Calculated properties

At the r2SCAN level, Y_Al at a perfect a-type screw dislocation in the basal plane in AlN (#186) (Burgers vector 1/3⟨11-20⟩, line along ⟨11-20⟩, core structure: shuffle set, in the middle of a six-membered ring, one defect per 12.4 Å of line) shows a distance between Y and its closest neighboring atom at the core, charge 0 of 2.22 Å, a Löwdin Q(Y), core site, charge state 0 of 1.08 e, a distance of the lowest-energy site from the dislocation core centre, charge state 0 of 1.2 Å and an excess Voronoi cell volume in the defect-free core at its preferred segregation site (charge state 0) of 3.4 %.